We ran r2SCAN meta-GGA on Al2MgGe2N4 (space group No. 164) and found that its shear modulus is 43 GPa and its Young's modulus is 104 GPa.
When Hf4Cd3Mg5O16 (space group No. 5) is calculated with r2SCAN meta-GGA, the density is 6.76 g/cm³, the energy above competing phases is 32 meV/atom and the cohesive energy is 5.88 eV/atom.
When Li2O (space group Pnma) is calculated with TASK, the calculated excess of the least direct gap over the band gap in TASK is 0.00 eV.
When the (2 0 1) facet of Mo3La2S12 (space group No. 113) is calculated with r2SCAN meta-GGA (remark: perhaps lowered by a distortion), the surface energy is 0.20 J/m2.
When Cs2Sc9Te12 (space group P-31m) is calculated with r2SCAN+rVV10, the formation energy is -1.43 eV/atom.
We ran DFT (PBEsol) on Pt7OsRu8VSc15 (space group No. 160) and found that its shear modulus is 68 GPa and its Young's modulus is 180 GPa.
When the (130) surface of CsPt4Si4 (space group I4/m) is calculated with r2SCAN meta-GGA, the work function is 3.50 eV.
We ran r2SCAN meta-GGA on HfTi2C2Bi (space group No. 194) and found that its net magnetic moment is 0.00 μB/atom.